First-principles data

According to r2SCAN, Mg2MnTi2S6 (space group C2/m) has a total magnetic moment per atom of 0.00 μ_B/atom.
At the r2SCAN level, PdRuTe4 (space group P21/c) shows an ε″ (interband, 3 eV) of 17 and an ε″ (interband, 5 eV) of 7.6.
At the r2SCAN+rVV10 level, K3YSc2Se6 (space group C2/m, #12) shows a mean K Bader volume of 20.9 Å³, a mean Y Bader volume of 15.1 Å³, a mean Sc Bader volume of 11.0 Å³ and a mean Se Bader volume of 36.7 Å³.
At the r2SCAN+rVV10 shifted to the HSE06 gap level, ordered Sr2PI0.5Br0.5 (space group R-3m, #166) shows an ordinary index n_o at 589 nm (E ⊥ c) of 2.54 and a refractive index for 589 nm light polarised parallel to the c-axis of 2.48.
At the HSE06 level, SrMg3GeN4 (space group Cm) shows a calculated smallest direct band-gap energy E_g,dir of 2.45 eV and a calculated E_gap with SO coupling of 2.42 eV.
At the r2SCAN+SOC level, CuBF4 (space group P21/c, #14) shows a r²SCAN bandgap including SOC of 1.70 eV.
According to r2SCAN, CrFe7 (space group I4/mmm, #139) has a magnetic moment at the Cr site of -2.63 μB.
At the r2SCAN level, Hf2TiNi4Si4 (space group Immm, #71) shows a bulk modulus K of 186 GPa.
At the r2SCAN level, CaGeAs (space group P4/nmm, #129) shows a CIELAB lightness of 73, a CIELAB a* of -6, a colour coordinate b* of 7 and a C* value in CIELAB color space of 10.
At the r2SCAN level, Pu2C3-type Lu2C3 (space group I-43d) shows a crystallographic density D_x of 10.1 g/cm3. In experiments on Lu2C3 (I-43d), the density is 9.88 g/cm³ (Pu2C3 type, X-ray density; prepared at 70 kbar, 1300 C, X-ray diffraction).
According to r2SCAN+rVV10, C2H6MgO6 (space group Pbca, #61) has an occupation n_1s per H atom of 0.5, a band center ε_1s − E_VBM of occupied H states of -5.81 eV, an occupation n_2p per C atom of 1.9, a band center ε_2p − E_VBM of occupied C states of -5.47 eV, an occupation n_2p per O atom of 4.9 and a band center ε_2p − E_VBM of occupied O states of -2.94 eV.
At the r2SCAN level, ZnAl3 (space group R-3m, #166) shows a mean Zn Bader volume of 16.5 Å³ and a mean Al Bader volume of 15.3 Å³.